* CaTiTeO6 (space group P312), Na on Ca's site: the study of a defect in HSE06 (with r2SCAN's lattice and size correction) donor level below the CBM (HSE06) 3.71 eV, defect acceptor charge transition level (CTL) relative to E_V from the HSE06 hybrid functional 0.82 eV, distance of the deepest charge transition level from the closer band edge, calculated with HSE06 0.82 eV
* Ba2MoO4 (space group I4/mmm, No. 139): DFT-r2SCAN proportion of the equilibrium crystal habit covered by {001} faces 48.2 %
* Ga24ZrSi7C8N24 (space group Cm, No. 8): r2SCANh calculated energy gap including spin-orbit interaction 3.54 eV, crystallographic density D_x 5.57 g cm⁻³, energy relative to competing phases 83 meV per atom
* LiFeP (space group P4/nmm, No. 129): PBEsol, for its lowest face surface formation energy per unit area 0.48 J m-2, electron work function 2.94 eV
* quartz (silicon dioxide) (space group P3221, No. 154): a fit to the RPA's screening (on r2SCAN's bands) range-separation parameter μ 1.40 Å⁻¹
* AuHf12Sn3O32 (space group P1, No. 1): DFT-r2SCAN calculated bandgap energy 0.93 eV
* CaCu12 (space group I4/mmm, No. 139): DFT-r2SCAN average volume per atom 13.0 A^3/atom
* Zr4BN (space group Imma, No. 74), face: (1 1 0): DFT-PBEsol minimum surface energy among terminations of the (110) plane 1.82 J m-2, work function Φ of the (110) surface (lowest-energy termination) 3.67 eV
* KCu2AsS3 (space group P-1, No. 2), (1-11) surface: DFT-r2SCAN surface energy per unit area 0.32 J m-2
* LiPdCd3 (space group Cmcm, No. 63): DFT-r2SCAN elastic shear modulus 21 GPa, Young's modulus E 58 GPa
* L12 YPd3 (space group Pm-3m, No. 221), (110) surface: DFT-PBEsol surface energy per unit area 1.77 J m-2
* Ta5Mo11 (space group Pm, No. 6): DFT-r2SCAN total magnetic moment per atom 0.00 Bohr magnetons per atom